Q: What does r2SCAN+U shifted to the HSE06 gap give for hexagonal Mn3TiO8 in P63mc?
A: The refractive index at long wavelengths is 2.47, the electronic permittivity is 6.12, the refractive index at 589 nm is 2.62, the birefringence at long wavelengths is 0.132, the birefringence at 589 nm is 0.142 and the Abbe number is 13.

Q: What does r2SCAN shifted to the HSE06 gap give for Zr4ON3F5 in P21/c?
A: The refractive index at long wavelengths is 2.21, the electronic permittivity is 4.87, the refractive index at 589 nm is 2.28, the birefringence at long wavelengths is 0.262, the birefringence at 589 nm is 0.307 and the Abbe number is 23.

Q: What does r2SCAN shifted to the HSE06 gap give for monoclinic NaTeO2Cl in P21/m?
A: The refractive index at long wavelengths is 1.93, the electronic permittivity is 3.73, the refractive index at 589 nm is 1.99, the birefringence at long wavelengths is 0.196, the birefringence at 589 nm is 0.226 and the Abbe number is 23.

Task: estimate the r2SCAN+rVV10 shifted to the HSE06 gap result for tetragonal CuAlSe2 in P42/m.
Answer: refractive index at long wavelengths 2.27, electronic permittivity 5.15, refractive index at 589 nm 2.37, birefringence at long wavelengths 0.060, birefringence at 589 nm 0.078 and Abbe number 17
When CuAlSe2 (I-42d) is measured, the electronic permittivity is 6.3 (298 K, from refractive index squared). When CuAlSe2 (chalcopyrite, I-42d) is measured, the refractive index is 2.6.

Task: estimate the r2SCAN+U shifted to the HSE06 gap result for orthorhombic Ba4Mn2PtO10 in Cmce.
Answer: refractive index at long wavelengths 2.20, electronic permittivity 4.85, refractive index at 589 nm 2.29, birefringence at long wavelengths 0.077, birefringence at 589 nm 0.076 and Abbe number 16

Q: What does r2SCAN shifted to the HSE06 gap give for rhombohedral AuInS2 in R-3m?
A: The refractive index at long wavelengths is 2.57, the electronic permittivity is 6.62, the refractive index at 589 nm is 2.77, the birefringence at long wavelengths is 0.340, the birefringence at 589 nm is 0.359 and the onset of direct absorption at 1 per μm is 2.67 eV.

Q: What does r2SCAN+rVV10 shifted to the HSE06 gap give for triclinic C10H12FeN6O2PdS4 in P-1?
A: The refractive index at long wavelengths is 2.23, the electronic permittivity is 4.96, the refractive index at 589 nm is 0.92, the birefringence at long wavelengths is 0.790, the birefringence at 589 nm is 1.728 and the onset of direct absorption at 1 per μm is 1.39 eV.

Task: estimate the r2SCAN shifted to the HSE06 gap with spin–orbit coupling result for BaPbBr4 in P4/mmm.
Answer: refractive index at long wavelengths 2.06, electronic permittivity 4.25, refractive index at 589 nm 2.16, birefringence at long wavelengths 0.013, birefringence at 589 nm 0.021 and Abbe number 13